DFT results

[r2SCAN+rVV10] Rh₇Ni₂ (space group P3̄1m, no. 162): density of states within about 0.2 eV of the Fermi level = 1.290 states/eV per atom, spin polarisation near the Fermi level = 4.85 %, largest spin moment on one atom = 0.926 μB
[rVV10] NbTe₂ (space group P6̄m2, no. 187), 2D form, 2 layers: density of states within about 0.2 eV of the Fermi level = 1.050 states/eV per atom